* Ru2ZnAl3 [P4/mmm]: DFT (r2SCAN) reflectance at a wavelength of 450 nm 44 %, reflectance at a wavelength of 550 nm 49 %, reflectance at a wavelength of 633 nm 53 %, reflectance at a wavelength of 650 nm 52 %
* Ba2Ir3PtSn4 [P-4m2, no. 115]: DFT (r2SCAN) optical dielectric constant (real part, 633 nm) -3.9, Im(ε) at 633 nm 15
* MgV4O4(PO4)4 [P-1, no. 2]: r2SCAN+U n(V 3d) per atom summed over filled states 2.9, centroid of the occupied V 3d PDOS (E_VBM = 0) -4.52 eV, n(P 3p) per atom summed over filled states 1.0, centroid of the occupied P 3p PDOS (E_VBM = 0) -6.63 eV, n(O 2p) per atom summed over filled states 4.9, centroid of the occupied O 2p PDOS (E_VBM = 0) -4.18 eV
* Sr2Cu4AuAs3 [P-4m2, no. 115]: DFT (r2SCAN) density of states at the Fermi energy 0.26 per eV per atom
* V6CrSi [Amm2, no. 38]: DFT (r2SCAN) mean Bader atomic volume of vanadium 11.8 Å3, mean Bader atomic volume of chromium 13.8 Å3, mean Bader atomic volume of silicon 17.4 Å3
* Sc2ZrGa2 [P4/mbm, no. 127]: DFT (r2SCAN) Sc 3d partial density of states at the Fermi level per eV per Sc atom 1.00, Zr 4d partial density of states at the Fermi level per eV per Zr atom 1.21, Ga 4s partial density of states at the Fermi level per eV per Ga atom 0.012, Ga 4p partial density of states at the Fermi level per eV per Ga atom 0.28
* Ba4PtRe2O12 [C2/m, no. 12]: DFT (r2SCAN) minimum Re–O interatomic distance 1.82 Å, minimum Pt–O interatomic distance 2.02 Å, minimum Ba–O interatomic distance 2.62 Å
* Cu2RhTeO6 [P-1, no. 2]: DFT (r2SCAN) electron mass 21° off the a-axis 2.8 mₑ, effective electron mass at 16° to the [1−1−1] direction 4.3 mₑ, me* along [01−1] 16 mₑ
* PdCuSn [I4mm, no. 107]: DFT (r2SCAN) optical dielectric constant (real part, 633 nm) -10, Im(ε) at 633 nm 9.6
* La2AgAu4Zn3 [P-4m2]: DFT (r2SCAN) average partial charge on lanthanum by Bader partitioning 1.68 e, average partial charge on silver by Bader partitioning -0.17 e, average partial charge on gold by Bader partitioning -0.97 e, average partial charge on zinc by Bader partitioning 0.23 e
* CsIn2Br4 [C2]: r2SCAN+rVV10 E_hull 72 meV per atom, cohesive energy per atom 2.88 eV/atom, crystallographic density Dx 4.43 g/cc
* C3H3NO2S2 [P21/c, no. 14]: r2SCAN+rVV10 electron effective mass me* at 15° from the (001) normal 3.9 mₑ, electron mass 15° off the a-axis 15 mₑ, electron effective mass me* along the b direction 24 mₑ
* Rb3LiU3S8 [R-3m]: r2SCAN+rVV10 volume 28.5 A^3/atom
* YCo3P2 [Pmmn, no. 59]: DFT (r2SCAN) B0 183 GPa
* TmNiGe3 [Cmmm]: DFT (r2SCAN) E_f -0.58 eV/atom
* KGd(CO3)2 [C2/c, no. 15]: DFT (r2SCAN) B0 57 GPa